Computed values

Calculations on a Ga atom (bonded to 4 O at 1.82 to 1.87 Å) in In-Ga-Zn oxide (amorphous, 2:1:3 metal atomic ratio) (defect-free, quenched sample 3) with HSE06 on r2SCAN geometries (remark: such values missed their lab check; a learned potential made the glass) yield a ⁷¹Ga quadrupole coupling constant (C_Q) of -14.6 MHz.